## CH2C(O)CC(CH)O(a) → CH2C(O)CCO(a) + CH(a) on oxygen-precovered iridium (211) at 3.7 O nm⁻², surface cell area 1.09 nm²
harmonic transition-state theory on optB88-vdW//rev-vdW-DF2 results
remark: the same calculation in rev-vdW-DF2 missed its lab check on clean surfaces' barriers
log10 of the rate constant of the forward reaction in s⁻¹ at 200 °C: 0.3
log10 of the rate constant of the forward reaction in s⁻¹ at 300 °C: 2.9
log10 of the rate constant of the forward reaction in s⁻¹ at 400 °C: 4.6
common logarithm of the rate constant of the back reaction in s⁻¹ per site, at 300 °C and unit coverages: 1.1

## reaction of adsorbed MoO2I2 with adsorbed Zn to give adsorbed MoO2I and adsorbed ZnI on Mo(110) pre-covered with 14.3 Zn atoms per nm², surface cell area 1.12 nm²
harmonic transition-state theory on r2SCAN+rVV10//rev-vdW-DF2 results
remark: the same calculation in rev-vdW-DF2 missed its lab check on clean surfaces' barriers; an adsorbed state may be short-lived; it may split as it lands; no saddle, as the path falls straight to the products; may be too fast, as any rise to the separated fragments isn't counted
200 °C forward rate constant per site at unit coverages, log10(k/s⁻¹): 10.7
300 °C forward rate constant per site at unit coverages, log10(k/s⁻¹): 11.1
400 °C forward rate constant per site at unit coverages, log10(k/s⁻¹): 11.4